DFT results

| Compound | Symmetry | System | Functional | Remark | Result |
|---|---|---|---|---|---|
| platinum | Fm3̄m, #225 | ledge along [011] on the (100)-oriented surface, 1 ML high, unreconstructed | LDA on rescaled PBEsol geometries | the same calculation in r2SCAN+rVV10 missed its lab check; not converged with the slab's thickness or the k-mesh | isolated-step energy per unit length (extrapolated from terrace widths of 4.2 to 15.2 Å) 11.5 meV/Å |
| nickel | Fm3̄m, #225 | ledge along [011] on the (100)-oriented surface, 1 ML high, unreconstructed | PBEsol | the same calculation in r2SCAN+rVV10 missed its lab check | isolated-step energy per unit length (extrapolated from terrace widths of 3.7 to 13.5 Å) 84.7 meV/Å |
| cobalt disilicide | - | type-B ledge (close-packed, with a triangular microfacet as its riser) on the (111)-oriented surface, CaF2-type, no reconstruction, step one layer high | r2SCAN+rVV10 on rescaled PBEsol geometries | this method missed its lab check | isolated-step energy per unit length (extrapolated from terrace widths of 4.3 to 14.1 Å) 174.2 meV/Å |
| WSi2 | - | step along [3-31] on the (110) surface, C11b structure, unreconstructed, one layer high | PBEsol | the same calculation in r2SCAN+rVV10 missed its lab check | isolated-step energy per unit length (extrapolated from terrace widths of 3.4 to 10.2 Å) 132.0 meV/Å |